formula & symmetry & functional & result \\
\hline
Sr2Ca2Bi2O & I4/mmm & r²SCAN & density 5.69 g/cm³; energy above competing phases -54 meV/atom; cohesive energy 3.94 eV/atom \\
Zr$_{4}$Zn$_{2}$O (zirconium zinc oxide) & C2/m, no. 12 & PBEsol & density 7.12 g/cm³; energy above competing phases 29 meV/atom; states at Fermi level 0.98 per eV per atom \\